r²SCAN0 gives Si2O3(CO3) (C2) a volume per atom of 15.3 Å3/atom.
HSE06 hybrid DFT predicts that CsNaHfF6 (R3) has a formation energy of -3.52 eV per atom.